transition-state theory on HSE06-D3(BJ)//r2SCAN+rVV10 gives the reaction O-SiMe(OMe)2* + H2O → O-SiMe(OH)(OMe)* + MeOH (co-reactant's ligand exchange; following O-H* + SiMe(OMe)3 → O-SiMe(OMe)2* + MeOH; the grafted Si is bonded to one O of the surface) on a-SiO2 with 4.1 OH/nm² (in-plane supercell area 1.45 nm²) (remark: r2SCAN+rVV10 missed its lab check on barriers; one patch of a glass that a learned potential made) a log10 of the reaction rate per free site in s⁻¹ from the gas at 1 Torr and 100 °C of -7.9, a log10 of the reaction rate per free site in s⁻¹ from the gas at 1 Torr and 200 °C of -6.1, a log10 of the reaction rate per free site in s⁻¹ from the gas at 1 Torr and 300 °C of -4.9, a log10 of the reaction rate per free site in s⁻¹ from the gas at 1 Torr and 400 °C of -4.0, a base-10 logarithm of the rate constant (s⁻¹) at 100 °C, with the adsorbed state as the initial state of -3.2 and a base-10 logarithm of the rate constant (s⁻¹) at 200 °C, with the adsorbed state as the initial state of -0.2.
transition-state theory on HSE06-D3(BJ)//r2SCAN+rVV10 predicts that the etch step (*Si)2(*SiCl)SnCl + Cl2(g) → (*Si)(*SiCl)SnCl2 + *SiCl (Cl2 breaking the Sn-Si back bond; Sn in place of the reacting Si atom) on Si(100)-(2×1):Cl with one Cl per dimer atom (A_cell = 1.18 nm²) (remark: r2SCAN+rVV10 missed its lab check on barriers; a higher saddle may lie on the way; a lower path may exist) has a log10 of the reaction rate per free site in s⁻¹ from the gas phase at 1 Torr and 25 °C of -7.2, a log10 of the reaction rate per free site in s⁻¹ from the gas phase at 1 Torr and 250 °C of -3.2, a log10 of the reaction rate per free site in s⁻¹ from the gas phase at 1 Torr and 600 °C of -1.0, a log10 of the forward rate constant (s⁻¹) at 25 °C, starting from the adsorbed reactant of -0.6 and a log10 of the forward rate constant (s⁻¹) at 250 °C, starting from the adsorbed reactant of 4.6.
transition-state theory on ωB97M-V//r2SCAN+rVV10 predicts that the reaction AsH3(g) → AsH2* + H* (dissociative adsorption; AsH2 goes to the Si atom and H to the Ge atom) at the two atoms of one dimer (bare Si and bare Ge) on otherwise hydrogen-terminated Si(001) 2x1 surface (in-plane supercell area 2.36 nm²) (remark: r2SCAN+rVV10 missed its lab check on barriers) has a log10 of the reaction rate per free site in s⁻¹ from the gas at 1 Torr and 400 °C of 2.8, a log10 of the reaction rate per free site in s⁻¹ from the gas at 1 Torr and 600 °C of 2.7, a log10 of the reaction rate per free site in s⁻¹ from the gas at 1 Torr and 800 °C of 2.7, a log10 of the reaction rate per free site in s⁻¹ from the gas at 1 Torr and 1000 °C of 2.8, a base-10 logarithm of the rate constant (s⁻¹) at 400 °C, with the adsorbed state as the initial state of 6.8 and a base-10 logarithm of the rate constant (s⁻¹) at 600 °C, with the adsorbed state as the initial state of 8.1.
transition-state theory on RPBE//r2SCAN+rVV10 gives the etch step (*N)2(*NH)Si(OH) + H2O(g) → (*N)(*NH)Si(OH)2 + *NH (H2O breaking the Si-N back bond (to *N)) on β-Si3N4(0001) with 6.0 × 10¹⁴ OH/cm² and 6.0 × 10¹⁴ NH/cm² (A_cell = 1.50 nm²) (remark: r2SCAN+rVV10 missed its lab check on barriers; the surface is metastable, as it has a lower form) a log10 of the reaction rate per free site in s⁻¹ from the gas phase at 1 Torr and 25 °C of -30.5, a log10 of the reaction rate per free site in s⁻¹ from the gas phase at 1 Torr and 250 °C of -16.7, a log10 of the reaction rate per free site in s⁻¹ from the gas phase at 1 Torr and 600 °C of -9.3 and a log10 of the forward rate constant (s⁻¹) at 25 °C, starting from the adsorbed reactant of -22.6.